Calculated properties

When a-Ge0.16Sb0.24Se0.6 is calculated with r²SCAN (remark: a learned potential made the glass), the static dielectric constant is 17.904.

We ran r²SCAN on a-Hf0.46La0.23Ti0.22Si0.09O1.89 (remark: a learned potential made the glass) and found that its static dielectric constant is 22.829.